Q: What does r²SCAN give for InGa2AlP4 in Amm2 (-3% biaxial strain in the (100) plane, other dimensions held)?
A: The theoretical direct band gap is 1.480 eV.